{"formula": "4H-SiC", "sg": "P63mc", "case": "Mg on Si's site next to P on C's site, 4H polytype, charge 0, spin 1/2, on the quasi-cubic site of C and the quasi-cubic site of Si, about Cs symmetry, nucleus: C with 4 Si at 1.88 to 1.90 Å, 2.83 Å from the atom with the most spin, mean of 2 alike", "xc": "DD-PBE0 on HSE06 geometries", "isotropic ¹³C hyperfine coupling a [MHz]": 10.2, "axial ¹³C hyperfine coupling b (A∥ = a + 2b) [MHz]": 6.97, "net spin on the atom (in its Voronoi cell) [electrons]": 0.061}
{"formula": "C", "sg": "Fd-3m", "case": "As on C's site next to Mg on C's site, charge 0, spin 1/2, about C3v symmetry, nucleus: C with 4 C at 1.52 to 1.55 Å, 2.79 Å from the atom with the most spin, mean of 3 alike", "xc": "PBEsol on HSE06 geometries", "isotropic ¹³C hyperfine coupling a [MHz]": 7.65, "axial ¹³C hyperfine coupling b (A∥ = a + 2b) [MHz]": 1.72, "net spin on the atom (in its Voronoi cell) [electrons]": 0.013}